Computed values

1. Ge₂BiSbTe₅ [Cm]: HSE calculated HOMO-LUMO gap 0.141 eV